Computed values

[HSE06 hybrid DFT] CaAuAl₄Ge₂ (R-3m): volume = 20.4 A^3/atom
[DFT (PBEsol)] Ga₂AlNP₂ (I-4m2): transverse elastic wave velocity in the polycrystal = 3.769 km/s, ΘD (elastic) = 486.6 K